tantalum-doped In2O3 (Ia-3) with [Ta_In] = 1.9×10²¹ cm⁻³ (6.25% of that sublattice), periodic supercell, dopant charge state q = 0, site next to 6 O, undoped r2SCAN cell parameters, site point group 2, SOC not included by HSE06 on r2SCAN geometries (remark: not checked against measurements; another form is close in energy, and other methods may prefer it; the band is ill-defined at some k-points; the mass is rough, as the band is strongly mixed) -> Fermi velocity relative to that of the undoped band, corrected for supercell zone folding 0.81
diamond-structure Ge (Fd-3m) in which Al replaces 0.781% of the atoms (N_Al = 3.4×10²⁰ cm⁻³), periodically repeated neutral dopants, lattice constants fixed at the undoped r2SCAN values, no SOC, L-point conduction band edge by TASK on r2SCAN geometries (remark: not checked against measurements) -> Fermi velocity relative to that of the undoped band, corrected for supercell zone folding 0.99, unfolded-band spectral weight at kF 97 %, Al band character at EF 0.9 %, host band weight on the substitution site before doping (at the Fermi surface) 0.8 %
3C-SiC (F-43m) with Ge on 6.25% of the C sites (3.0×10²¹ cm⁻³), periodic array of neutral dopants, at the undoped r2SCAN lattice, no spin-orbit coupling by HSE06 on r2SCAN geometries (remark: not checked against measurements) -> v_doped/v_undoped (conduction band velocity, supercell folding corrected, at the filling level for one electron per dopant) 1, conduction-band spectral weight after unfolding, at the energy one electron per impurity atom would reach 90 %, Ge-derived fraction of the conduction band (CB) at the nominal Fermi level for one electron per impurity 5.2 %, CB weight on replaced host atom (undoped, at EF for n = N_dopant) 1.5 %
β-phase Ga2O3 (C2/m) at a doping level of 1.6×10²¹ cm⁻³ (Cl substituting for 2.78% of the O atoms), ordered neutral dopants, 3 Ga neighbors (1 tetrahedral), undoped-host lattice (r2SCAN), site sym. m, w/o SOC by r²SCAN (remark: not checked against measurements) -> Fermi velocity relative to that of the undoped band, corrected for supercell zone folding 0.99, unfolded-band spectral weight at kF 96 %, Cl band character at EF 1.5 %, host band weight on the substitution site before doping (at the Fermi surface) 1.5 %
InAs:S (F-43m, N_S = 2.8×10²⁰ cm⁻³, 1.56% of As sites), periodically arranged neutral impurities, cell dimensions from r2SCAN+rVV10 for the undoped crystal, no spin-orbit interaction by LAK on r2SCAN geometries (remark: not checked against measurements) -> Fermi velocity relative to that of the undoped band, corrected for supercell zone folding 0.96, unfolded-band spectral weight at kF 94 %, S band character at EF 2.6 %, host band weight on the substitution site before doping (at the Fermi surface) 0.6 %
Si3Ge:Sn (P-4m2, [Sn] = 2.5×10²⁰ cm⁻³, 2.08% of Ge sites), ordered alloy, neutral dopants in a periodic supercell, undoped r2SCAN lattice parameters, without SOC by LAK on r2SCAN geometries (remark: not checked against measurements) -> v_doped/v_undoped (conduction band velocity, supercell folding corrected, at the filling level for one electron per dopant) 1, conduction-band spectral weight after unfolding, at the energy one electron per impurity atom would reach 100 %, Sn-derived fraction of the conduction band (CB) at the nominal Fermi level for one electron per impurity 1.0 %, CB weight on replaced host atom (undoped, at EF for n = N_dopant) 0.9 %
InAs:Be (F-43m, N_Be = 6.6×10²⁰ cm⁻³, 3.7% of In sites), periodically arranged neutral impurities, cell dimensions from r2SCAN+rVV10 for the undoped crystal, no spin-orbit interaction by TASK on r2SCAN geometries (remark: not checked against measurements) -> Fermi velocity relative to that of the undoped band, corrected for supercell zone folding 0.97, unfolded-band spectral weight at kF 98 %, Be band character at EF 0.4 %, host band weight on the substitution site before doping (at the Fermi surface) 0.9 %
SiGe (F-43m) with a substitutional aluminum concentration of 1.5×10²¹ cm⁻³ (6.25% of the germanium sublattice), ordered alloy, neutral dopants in a periodic supercell, undoped r2SCAN lattice parameters, without SOC by r²SCAN (remark: not checked against measurements) -> Fermi velocity relative to that of the undoped band, corrected for supercell zone folding 0.98, unfolded-band spectral weight at kF 84 %, Al band character at EF 4.9 %, host band weight on the substitution site before doping (at the Fermi surface) 3.7 %
Si3Ge:Ga (P-4m2, [Ga] = 3.8×10²⁰ cm⁻³, 1.04% of Si sites), ordered alloy, periodic array of neutral dopants, site beside 2 Si and 2 Ge, at the undoped r2SCAN lattice, site symmetry mm2, no spin-orbit coupling by r²SCAN (remark: not checked against measurements; another form is close in energy, and other methods may prefer it) -> Fermi velocity relative to that of the undoped band, corrected for supercell zone folding 0.98, unfolded-band spectral weight at kF 91 %, Ga band character at EF 3.7 %, host band weight on the substitution site before doping (at the Fermi surface) 0.7 %
ZnO (P63mc) with Sb on 1.39% of the Zn sites (5.9×10²⁰ cm⁻³), periodic array of neutral dopants, at the undoped r2SCAN lattice, site symmetry 3m, no spin-orbit coupling by LAK on r2SCAN geometries (remark: not checked against measurements; another form is close in energy, and other methods may prefer it) -> Fermi velocity relative to that of the undoped band, corrected for supercell zone folding 0.92, unfolded-band spectral weight at kF 86 %, Sb band character at EF 3.1 %, host band weight on the substitution site before doping (at the Fermi surface) 0.7 %
4H-SiC (P63mc) with As on 1.56% of the Si sites (7.6×10²⁰ cm⁻³), periodic array of neutral dopants, site beside 4 C (quasi-cubic), at the undoped r2SCAN lattice, site symmetry 3m, no spin-orbit coupling by HSE06 on r2SCAN geometries (remark: not checked against measurements; another form is close in energy, and other methods may prefer it) -> Fermi velocity relative to that of the undoped band, corrected for supercell zone folding 0.95, unfolded-band spectral weight at kF 97 %, As band character at EF 5.8 %, host band weight on the substitution site before doping (at the Fermi surface) 1.0 %
silicon-doped In2O3 (Ia-3) with [Si_In] = 1.9×10²¹ cm⁻³ (6.25% of that sublattice), periodic supercell, dopant charge state q = 0, site next to 6 O, undoped r2SCAN cell parameters, site point group -3, SOC not included by r²SCAN (remark: not checked against measurements; another form is close in energy, and other methods may prefer it) -> Fermi velocity relative to that of the undoped band, corrected for supercell zone folding 0.97, unfolded-band spectral weight at kF 93 %, Si band character at EF 1.1 %, host band weight on the substitution site before doping (at the Fermi surface) 3.5 %
Si-doped InGaZnO4 (R3m, 6.25% of Zn sites, 7.7×10²⁰ cm⁻³), non-SOC calculation, crystal with distinct Ga and Zn layers, ordered array of charge-neutral dopants, local symmetry Cs, undoped lattice constants from r2SCAN by r²SCAN (remark: not checked against measurements) -> Fermi velocity relative to that of the undoped band, corrected for supercell zone folding 1, unfolded-band spectral weight at kF 98 %, Si band character at EF 0.2 %, host band weight on the substitution site before doping (at the Fermi surface) 0.5 %
InP:Ge (F-43m, N_Ge = 3.1×10²⁰ cm⁻³, 1.56% of P sites), periodically arranged neutral impurities, cell dimensions from r2SCAN+rVV10 for the undoped crystal, no spin-orbit interaction by LAK on r2SCAN geometries (remark: not checked against measurements; its carriers are neither clearly free nor bound) -> band velocity relative to the undoped band's (corrected for the array's band folding, valence band, at the level that one hole per dopant would reach) 0.81, spectral weight retained by the unfolded valence band at the level one hole per dopant would reach 57 %, share of the band on Ge (valence band, at the level that one hole per dopant would reach) 13 %, share of the band on the replaced atom before doping (valence band, at the level that one hole per dopant would reach) 1.2 %
β-phase Ga2O3 (C2/m) at a doping level of 1.6×10²¹ cm⁻³ (Al substituting for 4.17% of the Ga atoms), ordered array of neutral impurities, 6 nearest-neighbor O, pure host's r2SCAN lattice, local symmetry Cs, spin-orbit coupling neglected by LAK on r2SCAN geometries (remark: not checked against measurements; another form is close in energy, and other methods may prefer it) -> v_doped/v_undoped (conduction band velocity, supercell folding corrected, at the filling level for one electron per dopant) 0.99, conduction-band spectral weight after unfolding, at the energy one electron per impurity atom would reach 99 %, Al-derived fraction of the conduction band (CB) at the nominal Fermi level for one electron per impurity 0.6 %, CB weight on replaced host atom (undoped, at EF for n = N_dopant) 2.1 %
ZnO:Ge (P6₃mc) with [Ge] = 5.9×10²⁰ cm⁻³ (1.39% of Zn sites), periodically doped with neutral impurities, r2SCAN cell parameters from before doping, excluding SOC by LAK on r2SCAN geometries (remark: not checked against measurements) -> Fermi velocity relative to that of the undoped band, corrected for supercell zone folding 1, unfolded-band spectral weight at kF 94 %, Ge band character at EF 1.8 %, host band weight on the substitution site before doping (at the Fermi surface) 0.6 %
heavily doped InGaZnO4 (R3m) in which 3.1×10²¹ yttrium atoms per cm³ replace 25% of the indium atoms, Ga and Zn ordered into separate layers, periodic impurities in the neutral charge state, lattice vectors from r2SCAN before doping, SOC off by r²SCAN (remark: not checked against measurements) -> v_doped/v_undoped (conduction band velocity, supercell folding corrected, at the filling level for one electron per dopant) 1, conduction-band spectral weight after unfolding, at the energy one electron per impurity atom would reach 92 %, Y-derived fraction of the conduction band (CB) at the nominal Fermi level for one electron per impurity 1.7 %, CB weight on replaced host atom (undoped, at EF for n = N_dopant) 6.0 %
Si3Ge (P-4m2) with Sb on 3.12% of the Ge sites (3.8×10²⁰ cm⁻³), ordered alloy, periodic array of neutral dopants, at the undoped r2SCAN lattice, no spin-orbit coupling by LAK on r2SCAN geometries (remark: not checked against measurements) -> Fermi velocity relative to that of the undoped band, corrected for supercell zone folding 1, unfolded-band spectral weight at kF 96 %, Sb band character at EF 4.6 %, host band weight on the substitution site before doping (at the Fermi surface) 1.3 %
Al-doped InGaZnO4 (R3m, 4% of In sites, 4.9×10²⁰ cm⁻³), Ga and Zn ordered into separate layers, periodic impurities in the neutral charge state, lattice vectors from r2SCAN before doping, SOC off by TASK on r2SCAN geometries (remark: not checked against measurements) -> v_doped/v_undoped (conduction band velocity, supercell folding corrected, at the filling level for one electron per dopant) 1, conduction-band spectral weight after unfolding, at the energy one electron per impurity atom would reach 99 %, Al-derived fraction of the conduction band (CB) at the nominal Fermi level for one electron per impurity 0.2 %, CB weight on replaced host atom (undoped, at EF for n = N_dopant) 1.1 %
4H-SiC (P63mc) with Ge on 2.78% of the Si sites (1.3×10²¹ cm⁻³), periodic array of neutral dopants, site beside 4 C (hexagonal), at the undoped r2SCAN lattice, site symmetry 3m, no spin-orbit coupling by TASK on r2SCAN geometries (remark: not checked against measurements; another form is close in energy, and other methods may prefer it) -> v_doped/v_undoped (conduction band velocity, supercell folding corrected, at the filling level for one electron per dopant) 0.99, conduction-band spectral weight after unfolding, at the energy one electron per impurity atom would reach 99 %, Ge-derived fraction of the conduction band (CB) at the nominal Fermi level for one electron per impurity 1.6 %, CB weight on replaced host atom (undoped, at EF for n = N_dopant) 1.9 %
cubic SiC (3C, F-43m) with 3.7% of the silicon atoms replaced by germanium (1.8×10²¹ cm⁻³), periodically doped with neutral impurities, r2SCAN cell parameters from before doping, excluding SOC by LAK on r2SCAN geometries (remark: not checked against measurements) -> v_doped/v_undoped (conduction band velocity, supercell folding corrected, at the filling level for one electron per dopant) 1, conduction-band spectral weight after unfolding, at the energy one electron per impurity atom would reach 99 %, Ge-derived fraction of the conduction band (CB) at the nominal Fermi level for one electron per impurity 2.7 %, CB weight on replaced host atom (undoped, at EF for n = N_dopant) 2.6 %
β-Ga2O3 (C2/m) with Lu on 8.33% of the Ga sites (3.2×10²¹ cm⁻³), periodic array of neutral dopants, site beside 6 O, at the undoped r2SCAN lattice, no spin-orbit coupling by LAK on r2SCAN geometries (remark: not checked against measurements) -> v_doped/v_undoped (conduction band velocity, supercell folding corrected, at the filling level for one electron per dopant) 0.99, conduction-band spectral weight after unfolding, at the energy one electron per impurity atom would reach 92 %, Lu-derived fraction of the conduction band (CB) at the nominal Fermi level for one electron per impurity 2.1 %, CB weight on replaced host atom (undoped, at EF for n = N_dopant) 4.0 %
P63mc 4H-SiC with 1.56% substitution of C by N (7.6×10²⁰ cm⁻³), neutral dopant in a periodic supercell, quasi-cubic site with 4 Si neighbors, undoped r2SCAN lattice parameters, 3m site symmetry, without SOC by r²SCAN (remark: not checked against measurements; another form is close in energy, and other methods may prefer it) -> Fermi velocity relative to that of the undoped band, corrected for supercell zone folding 1, unfolded-band spectral weight at kF 96 %, N band character at EF 3.7 %, host band weight on the substitution site before doping (at the Fermi surface) 0.7 %
GaAs (F-43m) with Se on 3.7% of the As sites (8.1×10²⁰ cm⁻³), periodic array of neutral dopants, at the undoped r2SCAN lattice, no spin-orbit coupling by r²SCAN (remark: not checked against measurements) -> Fermi velocity relative to that of the undoped band, corrected for supercell zone folding 0.96, unfolded-band spectral weight at kF 95 %, Se band character at EF 4.3 %, host band weight on the substitution site before doping (at the Fermi surface) 1.4 %